When Li2SiTeO6 in R3 is calculated with r2SCAN+rVV10, the ρ is 4.55 g cm⁻³, the signed distance to the hull of all other phases (positive above) is 23 meV/atom and the cohesive energy of the solid is 4.87 eV atom⁻¹.